Relaxed structures from a DFT study of interstitial C near the interface of SiO2 on 4H-SiC(11-20)

They can include metastable forms and reference structures, such as a clean host or a free molecule. Learned potentials proposed many of the starting structures, and made any amorphous part.

A periodic cell (C81H4O57Si106, charge +2), relaxed in r2SCAN:
248
Lattice="10.6618 0 0 0 10.0772 0 0.455 0.5969 26.1351" pbc="T T T"
Si 2.813 0.173 0.617
C 2.829 2.095 0.562
Si 6.333 7.602 0.636
C 6.281 9.528 0.613
C 8.039 2.034 0.727
Si 0.998 2.648 0.686
C 0.935 4.541 0.734
C 6.358 4.603 0.724
Si 4.559 5.202 0.71
Si 9.922 5.359 0.734
C 4.547 7.088 0.668
C 10.062 7.238 0.741
C 1.091 9.531 0.741
Si 8.128 0.139 0.762
Si 1.184 7.684 0.888
Si 6.438 2.832 1.031
Si 5.423 0.137 2.249
Si 0.123 0.168 2.22
C 0.112 2.053 2.215
Si 3.649 2.686 2.184
C 3.689 4.56 2.226
C 9.027 4.615 2.239
C 7.261 7.114 2.192
Si 9.059 7.741 2.245
C 3.664 9.619 2.205
C 5.424 2.029 2.252
Si 9.034 2.727 2.303
Si 1.901 5.166 2.269
Si 7.267 5.236 2.303
Si 3.712 7.711 2.267
C 8.982 9.62 2.26
C 1.98 7.036 2.366
C 2.784 2.06 3.734
Si 2.784 0.168 3.768
Si 8.118 0.178 3.816
C 8.123 2.073 3.796
Si 1.008 2.68 3.791
Si 6.357 2.696 3.847
C 1.016 4.559 3.798
C 6.349 4.576 3.79
Si 4.567 5.204 3.79
Si 9.914 5.212 3.811
C 4.607 7.099 3.778
C 9.911 7.104 3.788
Si 1.032 7.714 3.832
Si 6.37 7.724 3.781
C 1.009 9.607 3.76
C 6.348 9.614 3.759
Si 0.129 0.165 5.329
Si 5.449 0.16 5.326
C 0.126 2.057 5.319
C 5.447 2.056 5.324
Si 3.669 2.687 5.309
C 3.685 4.573 5.313
C 9.018 4.577 5.328
Si 1.908 5.202 5.344
Si 7.245 5.21 5.348
C 1.916 7.097 5.346
C 7.251 7.102 5.307
Si 3.691 7.722 5.327
Si 9.024 7.726 5.338
C 3.675 9.613 5.299
C 9.012 9.615 5.321
Si 9.02 2.692 5.355
C 2.791 2.061 6.838
C 4.581 7.1 6.846
C 6.347 9.614 6.847
Si 2.791 0.167 6.86
Si 8.124 0.169 6.874
C 8.122 2.063 6.865
Si 1.017 2.686 6.878
Si 6.348 2.689 6.884
C 1.022 4.573 6.869
C 6.351 4.575 6.863
Si 4.575 5.206 6.869
Si 9.911 5.21 6.879
C 9.912 7.103 6.861
Si 1.026 7.725 6.886
Si 6.354 7.725 6.862
C 1.016 9.614 6.856
C 5.455 2.062 8.402
C 10.787 2.065 8.41
Si 3.678 2.686 8.395
Si 9.013 2.691 8.417
C 3.689 4.574 8.394
C 9.02 4.578 8.398
Si 1.914 5.207 8.419
Si 7.246 5.209 8.413
C 1.917 7.102 8.404
C 7.248 7.103 8.385
Si 3.692 7.724 8.395
Si 9.023 7.728 8.409
C 3.681 9.613 8.386
C 9.013 9.616 8.395
Si 5.456 10.245 8.404
Si 10.788 10.248 8.412
C 2.787 2.058 9.913
C 8.119 2.065 9.94
C 1.029 4.577 9.95
C 6.359 4.576 9.941
Si 4.584 5.205 9.944
Si 9.917 5.21 9.942
C 4.59 7.098 9.909
C 9.921 7.104 9.931
Si 6.364 7.728 9.933
C 1.012 9.621 9.942
C 6.345 9.617 9.931
Si 2.789 10.243 9.938
Si 8.122 10.247 9.943
Si 1.014 2.69 9.968
Si 6.344 2.689 9.96
Si 1.03 7.73 9.95
Si 3.703 7.714 11.447
C 5.444 2.068 11.493
C 10.774 2.082 11.521
Si 3.669 2.682 11.454
Si 9.004 2.693 11.483
C 3.696 4.564 11.472
C 9.035 4.58 11.467
Si 1.93 5.212 11.495
Si 7.258 5.209 11.482
C 1.929 7.105 11.47
C 7.279 7.106 11.452
Si 9.05 7.736 11.479
C 3.678 9.604 11.467
C 9.007 9.622 11.469
Si 5.441 10.253 11.477
Si 10.782 10.259 11.495
C 2.737 2.037 12.928
C 4.65 7.038 12.912
C 8.083 2.049 13.005
C 6.379 4.573 13.031
Si 4.598 5.162 13.022
Si 9.953 5.234 12.989
C 9.954 7.116 13.018
Si 1.073 7.746 13.029
Si 6.384 7.741 12.97
C 1 9.622 13.025
C 6.306 9.632 13.003
Si 2.766 10.235 13.008
Si 8.084 10.229 13.008
Si 1.02 2.728 13.079
Si 6.331 2.691 13.056
C 1.082 4.624 13.063
Si 3.86 7.682 14.415
Si 3.566 2.597 14.459
Si 8.974 2.734 14.451
C 9.04 4.613 14.493
Si 7.291 5.303 14.512
C 2.076 7.21 14.545
C 7.264 7.162 14.513
Si 9.023 7.705 14.549
C 3.724 9.526 14.495
C 8.988 9.56 14.486
Si 10.698 10.219 14.532
C 5.356 2.042 14.585
C 10.719 2.037 14.596
C 3.725 4.501 14.605
Si 1.993 5.33 14.62
Si 5.451 10.225 14.601
H 8.497 9.939 15.391
H 2.863 2.082 15.649
O 4.76 7.261 15.75
O 0.962 5.058 15.847
O 3.063 9.486 15.818
O 5.469 2.698 15.896
O 6.441 5.009 15.875
Si 10.016 5.314 15.938
O 9.701 6.924 15.873
O 0.561 9.466 15.884
O 6.202 9.467 15.854
O 8.441 2.339 15.966
O 0.335 2.434 16.001
Si 4.992 4.293 16.001
Si 6.296 7.819 15.985
Si 1.789 8.412 15.971
Si 9.675 2.8 16.942
O 9.598 4.417 17.239
O 4.371 4.636 17.443
O 6.945 7.488 17.442
O 1.694 7.607 17.358
O 9.659 2.028 18.329
Si 1.787 7.836 18.946
Si 7.204 8.148 18.907
Si 4.601 4.311 18.993
O 8.664 8.87 18.95
O 3.372 8.064 19.212
O 5.916 9.109 19.159
O 4.17 2.801 19.301
O 0.701 8.988 19.329
O 6.164 4.427 19.386
O 3.751 10.446 19.738
Si 9.31 2.104 19.892
O 3.743 5.297 19.918
O 1.433 6.543 19.866
Si 4.47 9.039 19.87
Si 9.894 9.228 19.96
Si 3.368 1.804 20.248
O 1.787 2.093 20.155
O 7.766 2.471 20.166
O 7.226 7.125 20.16
O 9.687 0.663 20.479
Si 6.925 3.755 20.639
O 10.178 3.206 20.69
Si 2.475 5.734 20.806
Si 1.014 3.012 21.228
O 7.824 4.9 21.336
O 9.822 8.392 21.346
O 1.71 4.455 21.416
O 4.678 8.63 21.424
Si 7.223 6.38 21.583
O 3.724 1.934 21.836
O 5.883 3.327 21.792
O 3.065 6.611 22.048
O 5.716 6.343 22.195
Si 4.464 7.354 22.382
O 1.078 2.274 22.694
Si 5.044 2.289 22.657
O 8.145 7.066 22.733
Si 9.074 8.378 22.754
O 5.922 0.952 22.924
O 8.11 9.654 23.054
Si 7.303 0.772 23.722
O 8.135 2.176 23.672
O 10.22 3.998 23.692
O 4.465 7.899 23.918
Si 0.969 3.211 23.995
O 10.169 8.316 23.954
O 4.721 2.887 24.14
Si 8.769 3.555 24.239
O 2.362 4.049 24.209
O 7.62 4.728 24.212
Si 3.689 3.68 25.093
Si 7.8 5.852 25.392
O 7.404 7.455 25.419
Si 3.979 8.355 25.364
Si 10.328 8.984 25.397
C 6.591 0.747 25.546
O 0.849 2.529 25.466
O 4.346 5.114 25.518
O 0.965 9.992 25.525
O 3.97 10.013 25.494
H 6.035 1.7 25.602
O 9.399 5.8 25.585
O 9.138 10.107 25.558
O 2.483 7.786 25.69
O 9.164 3.245 25.805
H 1.92 5.539 26

A periodic cell (C81H4O57Si106, charge +1, net moment 1 μB), relaxed in r2SCAN:
248
Lattice="10.6618 0 0 0 10.0772 0 0.455 0.5969 26.1351" pbc="T T T"
C 8.072 1.946 0.548
Si 2.777 0.167 0.648
C 2.84 2.08 0.605
Si 4.624 5.207 0.725
C 10.074 7.11 0.738
Si 7.954 0.067 0.833
Si 1.039 2.616 0.79
Si 6.299 2.627 0.787
C 0.955 4.499 0.799
C 6.362 4.528 0.757
Si 9.929 5.25 0.793
C 4.687 7.166 0.76
C 1.024 9.5 0.776
Si 1.19 7.648 0.921
C 6.196 7.832 1.001
C 6.291 9.375 1.122
Si 3.684 2.685 2.218
Si 9.002 2.669 2.166
C 3.699 4.573 2.242
C 7.153 7.148 2.163
Si 9.007 7.723 2.23
Si 0.105 0.153 2.273
C 0.111 2.036 2.275
C 5.438 2.041 2.317
C 8.997 4.583 2.267
Si 1.915 5.155 2.308
Si 7.216 5.22 2.265
Si 3.704 7.725 2.311
C 3.58 9.622 2.265
C 8.999 9.605 2.253
Si 5.327 0.175 2.374
C 1.974 7.028 2.403
C 8.116 2.065 3.745
Si 2.74 0.172 3.814
Si 8.095 0.173 3.812
C 2.772 2.067 3.768
Si 0.993 2.677 3.823
Si 6.339 2.692 3.824
C 1.004 4.556 3.828
C 6.342 4.584 3.806
Si 4.566 5.207 3.808
Si 9.888 5.185 3.817
C 4.587 7.105 3.82
C 9.869 7.086 3.781
Si 6.346 7.733 3.815
C 0.979 9.599 3.815
Si 1.002 7.709 3.852
C 6.317 9.616 3.853
Si 3.665 2.691 5.328
Si 9.001 2.684 5.325
C 3.672 4.578 5.335
C 9.003 4.57 5.344
C 7.236 7.098 5.332
Si 9.001 7.724 5.341
C 3.655 9.62 5.339
C 8.989 9.614 5.335
Si 0.102 0.165 5.358
Si 5.433 0.176 5.38
C 0.11 2.055 5.351
C 5.445 2.07 5.351
Si 1.895 5.202 5.363
Si 7.23 5.206 5.35
C 1.892 7.097 5.369
Si 3.671 7.73 5.351
Si 2.773 0.174 6.884
Si 8.105 0.172 6.883
C 2.777 2.067 6.863
C 8.109 2.066 6.863
Si 1.001 2.689 6.895
Si 6.333 2.694 6.892
C 1.008 4.575 6.891
C 6.34 4.581 6.88
Si 4.564 5.211 6.88
Si 9.896 5.208 6.883
C 4.565 7.105 6.869
C 9.896 7.104 6.869
Si 1.008 7.729 6.9
Si 6.34 7.729 6.878
C 0.998 9.617 6.887
C 6.331 9.617 6.892
C 5.444 2.07 8.424
C 10.774 2.07 8.433
Si 3.667 2.693 8.408
Si 9 2.694 8.415
C 3.678 4.58 8.411
C 9.009 4.582 8.41
Si 1.903 5.212 8.429
Si 7.235 5.214 8.418
C 1.905 7.108 8.42
C 7.237 7.107 8.401
Si 3.68 7.732 8.408
Si 9.01 7.733 8.413
C 3.668 9.62 8.411
C 8.999 9.622 8.411
Si 5.443 10.253 8.429
Si 10.774 10.254 8.43
C 2.775 2.067 9.932
C 8.108 2.073 9.949
Si 9.907 5.217 9.945
C 4.582 7.106 9.922
C 9.913 7.112 9.938
Si 6.356 7.736 9.941
Si 1.002 2.698 9.982
Si 6.333 2.697 9.968
C 1.019 4.584 9.964
C 6.35 4.585 9.953
Si 4.575 5.213 9.95
Si 1.021 7.738 9.957
C 1.001 9.63 9.963
C 6.335 9.625 9.953
Si 2.777 10.252 9.952
Si 8.111 10.255 9.953
C 5.435 2.079 11.508
C 10.764 2.091 11.541
Si 3.659 2.692 11.465
Si 8.995 2.703 11.488
C 3.689 4.574 11.482
C 9.027 4.59 11.475
Si 1.923 5.22 11.501
Si 7.252 5.219 11.485
C 1.923 7.114 11.476
C 7.276 7.115 11.458
Si 3.697 7.725 11.452
Si 9.045 7.747 11.482
C 3.67 9.615 11.48
C 9.001 9.633 11.482
Si 5.434 10.265 11.488
Si 10.774 10.27 11.511
C 2.728 2.05 12.943
C 4.651 7.049 12.914
C 8.078 2.062 13.016
C 6.375 4.586 13.038
Si 4.595 5.174 13.024
Si 9.948 5.246 12.99
C 9.952 7.128 13.021
Si 1.07 7.758 13.028
Si 6.383 7.755 12.969
C 0.994 9.635 13.043
C 6.304 9.646 13.011
Si 2.759 10.248 13.013
Si 8.082 10.243 13.017
Si 1.011 2.738 13.097
Si 6.325 2.705 13.062
C 1.076 4.634 13.072
Si 3.864 7.698 14.409
Si 3.561 2.613 14.467
Si 8.967 2.748 14.461
C 9.037 4.629 14.496
Si 7.289 5.321 14.512
C 2.081 7.22 14.531
C 7.264 7.181 14.51
Si 9.022 7.721 14.547
C 3.724 9.541 14.489
C 8.987 9.575 14.499
C 10.711 2.047 14.627
C 5.349 2.062 14.588
C 3.722 4.518 14.607
Si 1.991 5.344 14.619
Si 5.444 10.247 14.596
Si 10.699 10.224 14.559
H 8.489 9.946 15.403
H 2.861 2.107 15.663
O 4.766 7.288 15.748
O 0.959 5.071 15.846
O 3.056 9.507 15.809
O 5.467 2.719 15.9
O 6.441 5.032 15.877
Si 10.015 5.336 15.933
O 9.704 6.945 15.872
O 0.559 9.445 15.906
O 6.197 9.499 15.852
O 8.417 2.372 15.976
O 0.308 2.45 16.039
Si 4.992 4.314 15.996
Si 6.301 7.853 15.971
Si 1.806 8.407 15.958
Si 9.639 2.843 16.962
O 9.583 4.461 17.241
O 1.816 7.538 17.31
O 4.377 4.664 17.437
O 6.98 7.554 17.415
O 9.577 2.111 18.364
Si 1.952 7.805 18.888
Si 7.272 8.174 18.887
Si 4.639 4.235 18.958
O 8.778 8.802 18.967
O 3.544 8.024 19.142
O 4.098 2.745 19.183
O 0.872 8.998 19.168
O 6.031 9.186 19.204
O 6.222 4.229 19.285
O 3.75 10.397 19.737
O 1.589 6.541 19.841
Si 4.563 9.04 19.875
Si 10.088 9.21 19.862
Si 9.344 2.086 19.95
O 3.867 5.224 19.956
O 7.186 7.06 20.045
Si 3.349 1.771 20.199
O 1.764 2.056 20.173
O 7.798 2.365 20.34
O 9.846 0.632 20.386
Si 6.938 3.698 20.635
O 10.204 3.184 20.762
Si 2.584 5.695 20.808
O 7.843 4.874 21.244
O 10.222 8.361 21.238
Si 1.053 2.997 21.28
O 1.759 4.444 21.401
O 4.727 8.622 21.434
Si 7.299 6.367 21.489
O 3.725 1.961 21.762
O 5.812 3.462 21.763
O 3.18 6.559 22.049
O 5.864 6.421 22.255
O 8.402 7.037 22.446
Si 4.544 7.353 22.42
Si 9.288 8.359 22.525
O 8.307 9.659 22.524
O 5.999 1.055 22.636
Si 5.029 2.348 22.596
O 1.117 2.278 22.75
Si 7.264 10.533 23.385
O 10.185 8.326 23.894
O 10.015 3.514 24.028
O 4.439 7.868 23.954
O 8.105 1.644 24.088
O 4.595 2.874 24.059
Si 0.91 3.059 24.147
O 2.252 3.995 24.337
O 7.617 4.232 24.424
O 6.603 9.476 24.448
Si 8.668 3 24.773
O 7.553 7.027 24.861
Si 3.669 3.665 25.128
Si 7.828 5.514 25.403
Si 4.058 8.395 25.422
Si 10.303 8.798 25.419
O 4.333 5.11 25.546
Si 7.333 8.49 25.465
O 3.951 10.037 25.528
O 0.817 2.432 25.645
O 0.684 10.031 25.642
O 9.429 5.467 25.668
O 8.771 9.492 25.694
H 5.982 2.701 25.79
O 2.56 7.793 25.757
H 1.923 5.494 26.056

A periodic cell (C81H4O57Si106, charge +1, net moment 1 μB), relaxed in r2SCAN:
248
Lattice="10.6618 0 0 0 10.0772 0 0.455 0.5969 26.1351" pbc="T T T"
C 8.114 2.086 0.513
C 2.852 2.045 0.591
Si 2.816 0.134 0.661
Si 8.13 0.208 0.718
Si 4.578 5.14 0.733
C 4.548 7.034 0.681
C 10.049 7.196 0.73
Si 6.339 7.534 0.708
Si 1.041 2.612 0.761
Si 6.345 2.699 0.796
C 0.952 4.507 0.773
C 6.352 4.565 0.832
Si 9.936 5.323 0.789
C 1.086 9.496 0.764
C 6.31 9.477 0.792
Si 1.172 7.65 0.898
Si 0.128 0.155 2.24
Si 3.704 2.645 2.208
Si 9.039 2.71 2.155
C 7.275 7.078 2.25
Si 9.051 7.743 2.242
C 3.674 9.59 2.24
C 8.992 9.638 2.233
Si 5.43 0.145 2.321
C 0.135 2.036 2.259
C 5.476 2.018 2.288
C 3.692 4.526 2.252
C 9.042 4.598 2.275
Si 1.918 5.139 2.298
Si 7.263 5.191 2.334
Si 3.717 7.683 2.282
C 1.98 7.012 2.378
C 8.144 2.071 3.731
Si 2.791 0.147 3.789
Si 8.13 0.18 3.795
C 2.8 2.038 3.756
Si 1.02 2.663 3.81
Si 6.364 2.67 3.818
C 1.025 4.544 3.826
C 6.359 4.555 3.833
Si 4.584 5.178 3.804
Si 9.919 5.194 3.823
C 4.615 7.077 3.796
C 9.916 7.098 3.79
Si 1.037 7.699 3.841
Si 6.381 7.709 3.807
C 1.018 9.59 3.78
C 6.361 9.595 3.805
Si 0.136 0.154 5.336
Si 5.465 0.152 5.348
C 0.136 2.044 5.338
C 5.47 2.045 5.34
Si 3.69 2.668 5.318
Si 9.027 2.68 5.315
C 3.694 4.557 5.333
C 9.027 4.566 5.344
C 7.26 7.087 5.335
Si 3.701 7.708 5.337
Si 9.03 7.718 5.338
C 3.688 9.597 5.322
C 9.019 9.609 5.32
Si 1.919 5.187 5.357
Si 7.252 5.193 5.363
C 1.924 7.083 5.361
Si 8.133 0.162 6.87
C 2.801 2.05 6.853
C 8.133 2.055 6.853
Si 1.025 2.675 6.885
Si 6.356 2.677 6.884
C 1.03 4.563 6.886
C 6.361 4.564 6.886
Si 4.586 5.193 6.877
Si 9.918 5.198 6.883
C 4.591 7.088 6.862
C 9.92 7.094 6.868
Si 1.034 7.715 6.891
Si 6.365 7.715 6.875
C 1.024 9.604 6.87
C 6.357 9.603 6.872
Si 2.8 10.233 6.869
C 5.466 2.055 8.416
C 10.795 2.057 8.423
Si 3.688 2.677 8.401
Si 9.021 2.682 8.407
C 3.697 4.565 8.408
C 9.029 4.57 8.409
Si 1.922 5.198 8.425
Si 7.254 5.2 8.421
C 1.925 7.094 8.415
C 7.258 7.094 8.402
Si 3.701 7.716 8.401
Si 9.031 7.721 8.41
C 3.69 9.604 8.4
C 9.021 9.61 8.401
Si 5.466 10.238 8.414
Si 10.796 10.241 8.417
C 2.794 2.053 9.925
C 8.127 2.06 9.942
Si 4.592 5.199 9.948
Si 9.924 5.204 9.944
C 4.599 7.092 9.919
C 9.93 7.099 9.938
Si 6.373 7.723 9.94
C 6.353 9.612 9.945
Si 2.797 10.238 9.943
Si 8.13 10.242 9.944
Si 1.02 2.685 9.975
Si 6.351 2.683 9.964
C 1.036 4.571 9.961
C 6.367 4.571 9.954
Si 1.039 7.725 9.953
C 1.019 9.616 9.953
Si 3.711 7.712 11.45
C 5.45 2.065 11.504
C 10.78 2.079 11.535
Si 3.674 2.678 11.46
Si 9.01 2.69 11.483
C 3.703 4.56 11.479
C 9.042 4.577 11.474
Si 1.937 5.207 11.499
Si 7.265 5.206 11.487
C 1.937 7.102 11.477
C 7.289 7.103 11.462
Si 9.058 7.734 11.481
C 3.685 9.601 11.476
C 9.015 9.62 11.476
Si 5.45 10.251 11.482
Si 10.789 10.257 11.501
C 2.741 2.036 12.938
C 4.66 7.037 12.916
C 8.09 2.049 13.01
C 6.386 4.573 13.04
Si 4.605 5.161 13.022
Si 9.959 5.233 12.99
C 9.962 7.115 13.023
Si 1.08 7.745 13.029
Si 6.393 7.742 12.974
C 1.006 9.622 13.036
C 6.315 9.633 13.011
Si 2.772 10.235 13.01
Si 8.092 10.229 13.011
Si 1.024 2.726 13.093
Si 6.337 2.691 13.062
C 1.088 4.622 13.07
Si 3.868 7.684 14.412
Si 3.572 2.599 14.463
Si 8.976 2.736 14.456
C 9.046 4.616 14.496
Si 7.297 5.306 14.516
C 2.085 7.209 14.541
C 7.271 7.167 14.521
C 3.733 9.527 14.493
C 8.996 9.562 14.492
Si 10.705 10.217 14.545
C 5.36 2.048 14.59
C 10.719 2.037 14.621
C 3.73 4.504 14.602
Si 1.999 5.33 14.619
Si 9.03 7.707 14.55
Si 5.456 10.231 14.601
H 8.5 9.937 15.396
H 2.867 2.093 15.657
O 0.968 5.054 15.848
O 4.766 7.269 15.751
O 3.066 9.49 15.815
O 5.467 2.708 15.904
O 6.446 5.016 15.88
Si 10.023 5.318 15.935
O 9.711 6.929 15.875
O 0.567 9.454 15.895
O 6.205 9.478 15.858
O 0.313 2.428 16.039
O 8.423 2.354 15.969
Si 4.993 4.304 15.995
Si 6.3 7.831 15.986
Si 1.802 8.406 15.963
Si 9.643 2.818 16.961
O 9.592 4.438 17.241
O 1.74 7.576 17.337
O 4.356 4.671 17.424
O 6.937 7.523 17.452
O 9.564 2.084 18.365
Si 1.834 7.824 18.921
Si 7.205 8.203 18.905
O 8.683 8.894 18.933
Si 4.6 4.288 18.96
O 4.122 2.775 19.196
O 3.422 8.043 19.192
O 5.924 9.177 19.169
O 6.18 4.37 19.303
O 0.75 8.998 19.251
O 3.672 10.433 19.712
O 1.471 6.538 19.843
Si 9.289 2.114 19.946
O 3.759 5.246 19.93
Si 4.468 9.066 19.869
Si 9.951 9.226 19.912
Si 3.311 1.816 20.179
O 1.732 2.126 20.152
O 7.21 7.181 20.151
O 7.748 2.466 20.303
O 9.738 0.656 20.448
Si 6.906 3.806 20.634
O 10.155 3.215 20.744
Si 2.492 5.722 20.804
Si 0.997 3.029 21.278
O 7.821 4.959 21.284
O 9.958 8.317 21.257
O 1.695 4.473 21.439
O 4.661 8.667 21.429
Si 7.233 6.431 21.574
O 3.686 1.994 21.747
O 5.754 3.559 21.741
O 3.083 6.615 22.027
O 5.74 6.405 22.204
Si 4.463 7.381 22.389
O 6.04 1.134 22.454
Si 5.013 2.391 22.533
Si 9.168 8.383 22.647
O 1.031 2.293 22.742
O 8.182 7.114 22.697
O 8.264 9.739 22.651
Si 7.333 0.76 23.297
O 8.092 2.039 23.876
O 4.431 7.896 23.923
O 10.174 8.355 23.915
O 4.634 2.794 24.05
O 10.082 3.75 24.042
Si 0.907 3.1 24.136
O 2.303 3.947 24.313
O 7.61 4.543 24.43
O 6.589 10.011 24.587
Si 8.68 3.304 24.732
Si 3.703 3.595 25.115
Si 3.977 8.309 25.398
Si 10.293 8.96 25.403
O 4.364 5.035 25.529
Si 7.782 5.76 25.522
O 7.463 7.384 25.5
O 3.965 9.966 25.539
O 0.791 2.437 25.618
O 0.933 9.966 25.552
O 9.067 10.024 25.558
O 9.392 5.605 25.687
O 2.474 7.75 25.701
C 6.383 10.563 25.698
H 6.039 2.847 25.758
H 1.937 5.499 26.037

A periodic cell (C81H4O57Si106), relaxed in r2SCAN:
248
Lattice="10.6618 0 0 0 10.0772 0 0.455 0.5969 26.1351" pbc="T T T"
Si 2.817 0.143 0.64
C 2.837 2.075 0.559
Si 6.307 7.722 0.612
Si 6.363 2.439 0.703
Si 1.012 2.63 0.722
C 6.345 4.442 0.671
Si 4.604 5.156 0.707
C 4.556 7.061 0.671
C 6.364 9.676 0.671
C 8.153 2.005 0.831
C 0.935 4.523 0.757
Si 9.918 5.344 0.759
C 10.064 7.221 0.76
C 1.099 9.508 0.771
Si 8.127 0.123 0.855
Si 1.179 7.659 0.904
Si 3.701 2.651 2.182
C 3.701 4.533 2.23
Si 7.239 5.156 2.228
C 7.249 7.092 2.167
C 3.677 9.591 2.222
Si 0.14 0.144 2.254
Si 5.451 0.119 2.251
C 0.161 2.033 2.259
C 5.447 1.996 2.259
Si 9.068 2.707 2.283
C 9.038 4.601 2.26
Si 1.92 5.142 2.276
Si 3.722 7.688 2.263
Si 9.055 7.72 2.26
C 9.043 9.585 2.32
C 1.988 7.011 2.381
C 2.814 2.037 3.749
Si 2.811 0.144 3.772
Si 8.14 0.153 3.819
C 8.145 2.05 3.794
Si 1.043 2.656 3.799
Si 6.361 2.657 3.776
C 1.031 4.537 3.813
C 6.361 4.547 3.778
Si 4.586 5.174 3.777
Si 9.921 5.19 3.809
C 4.618 7.073 3.784
C 9.925 7.077 3.807
Si 1.044 7.693 3.837
Si 6.387 7.696 3.762
C 1.041 9.584 3.789
C 6.367 9.582 3.784
Si 0.147 0.143 5.332
Si 5.477 0.141 5.321
C 0.144 2.036 5.333
C 5.479 2.038 5.321
Si 3.702 2.661 5.301
Si 9.03 2.666 5.337
C 3.702 4.551 5.319
C 9.032 4.552 5.337
Si 1.926 5.18 5.341
Si 7.256 5.181 5.32
C 7.265 7.075 5.311
Si 3.711 7.701 5.321
Si 9.036 7.704 5.337
C 3.7 9.591 5.314
C 9.03 9.594 5.345
C 1.933 7.075 5.36
C 2.81 2.042 6.844
C 8.139 2.044 6.872
Si 1.033 2.666 6.873
Si 6.363 2.667 6.864
C 1.037 4.554 6.877
C 6.368 4.556 6.861
Si 4.592 5.185 6.858
Si 9.923 5.188 6.871
C 4.597 7.08 6.854
C 9.927 7.082 6.872
Si 1.041 7.706 6.884
Si 6.372 7.705 6.851
C 1.035 9.595 6.871
C 6.365 9.594 6.861
Si 2.811 10.225 6.855
Si 8.141 10.227 6.874
C 5.472 2.047 8.405
C 10.802 2.048 8.418
Si 3.694 2.668 8.387
Si 9.026 2.673 8.408
C 3.704 4.557 8.397
C 9.035 4.56 8.403
Si 1.929 5.19 8.413
Si 7.259 5.191 8.399
C 1.932 7.085 8.414
C 7.263 7.085 8.39
Si 3.708 7.708 8.39
Si 9.038 7.711 8.405
C 3.697 9.596 8.395
C 9.028 9.599 8.408
Si 5.473 10.228 8.399
Si 10.804 10.231 8.41
C 2.8 2.045 9.917
C 8.132 2.051 9.944
C 6.373 4.563 9.941
Si 4.597 5.19 9.935
Si 9.929 5.196 9.935
C 4.603 7.084 9.915
C 9.935 7.09 9.938
Si 1.045 7.716 9.948
Si 6.378 7.714 9.926
C 1.026 9.607 9.95
C 6.358 9.604 9.938
Si 2.804 10.229 9.934
Si 8.135 10.233 9.94
Si 1.027 2.676 9.963
Si 6.356 2.674 9.95
C 1.042 4.563 9.954
Si 3.68 2.67 11.449
Si 3.716 7.703 11.445
C 5.455 2.057 11.496
C 10.785 2.071 11.525
Si 9.014 2.682 11.478
C 3.708 4.553 11.472
C 9.046 4.57 11.469
Si 1.942 5.2 11.491
Si 7.269 5.198 11.475
C 1.941 7.094 11.478
C 7.291 7.095 11.456
Si 9.062 7.726 11.476
C 3.689 9.593 11.473
C 9.019 9.612 11.475
Si 5.454 10.242 11.473
Si 10.794 10.248 11.492
C 2.747 2.029 12.93
C 4.659 7.03 12.918
C 8.093 2.042 13.008
C 6.389 4.566 13.031
Si 4.608 5.153 13.016
Si 9.962 5.226 12.984
C 9.965 7.108 13.02
Si 1.085 7.738 13.03
Si 6.394 7.733 12.968
C 1.01 9.614 13.027
C 6.315 9.625 13.005
Si 2.775 10.226 13.007
Si 8.094 10.221 13.006
Si 1.03 2.72 13.075
Si 6.34 2.683 13.053
C 1.092 4.617 13.064
Si 3.867 7.677 14.418
Si 3.575 2.592 14.455
Si 8.982 2.73 14.45
C 9.048 4.609 14.491
Si 7.298 5.298 14.509
C 7.273 7.158 14.514
Si 9.032 7.7 14.543
C 3.731 9.519 14.5
C 8.998 9.555 14.486
Si 10.706 10.218 14.525
C 5.364 2.039 14.583
C 10.727 2.036 14.595
C 3.733 4.495 14.597
Si 2.002 5.324 14.616
C 2.084 7.205 14.557
Si 5.457 10.221 14.597
H 8.509 9.931 15.392
H 2.874 2.081 15.648
O 0.97 5.053 15.845
O 4.772 7.261 15.752
O 3.073 9.476 15.829
O 5.471 2.697 15.899
O 6.448 5.004 15.872
Si 10.025 5.314 15.931
O 9.712 6.924 15.869
O 0.572 9.478 15.881
O 6.211 9.468 15.851
O 8.451 2.339 15.969
O 0.342 2.433 16.003
Si 4.994 4.293 15.996
Si 6.308 7.821 15.984
Si 1.79 8.413 15.983
Si 9.684 2.806 16.946
O 9.603 4.425 17.232
O 4.348 4.662 17.415
O 6.961 7.503 17.438
O 1.64 7.638 17.382
O 9.675 2.061 18.342
Si 7.152 8.18 18.912
Si 4.554 4.391 18.985
Si 1.684 7.876 18.977
O 8.578 8.961 18.982
O 5.825 9.088 19.113
O 4.038 2.919 19.317
O 6.122 4.487 19.348
O 3.249 8.16 19.258
O 0.581 9.004 19.363
O 3.789 0.461 19.674
Si 9.292 2.191 19.903
O 3.716 5.442 19.853
O 1.353 6.56 19.869
Si 4.404 9.092 19.876
Si 9.792 9.302 20.023
O 7.749 2.586 20.105
O 1.728 2.05 20.198
O 7.184 7.161 20.151
Si 3.325 1.847 20.258
O 9.632 0.751 20.502
Si 6.886 3.838 20.621
O 10.177 3.284 20.688
Si 2.444 5.777 20.787
Si 0.996 3.027 21.26
O 7.777 4.981 21.327
O 1.765 4.443 21.367
O 9.687 8.524 21.426
O 4.613 8.692 21.428
Si 7.162 6.452 21.599
O 5.793 3.399 21.708
O 3.704 1.935 21.83
O 2.998 6.67 22.024
O 5.632 6.376 22.137
Si 4.403 7.4 22.383
Si 5.026 2.347 22.636
O 1.038 2.315 22.727
O 8.008 7.209 22.741
O 5.952 1.069 22.921
Si 8.947 8.515 22.859
O 8.032 9.785 23.258
O 8.198 2.331 23.414
O 10.235 4.09 23.722
Si 7.291 1.031 23.852
O 4.417 7.895 23.918
Si 0.931 3.246 24.047
O 10.102 8.344 23.989
O 4.673 2.989 24.074
O 7.645 4.833 24.144
Si 8.756 3.624 24.211
O 2.326 4.069 24.235
Si 3.665 3.698 25.104
H 5.481 1.229 25.377
Si 7.764 5.848 25.43
Si 3.959 8.312 25.395
Si 10.307 9.001 25.441
O 0.81 2.544 25.505
O 4.288 5.138 25.53
O 7.398 7.463 25.451
O 0.985 9.964 25.545
O 3.907 9.959 25.508
O 9.373 5.778 25.635
O 9.169 10.143 25.624
C 6.527 1.271 25.651
O 9.054 3.17 25.733
O 2.464 7.731 25.709
H 1.923 5.52 26.027
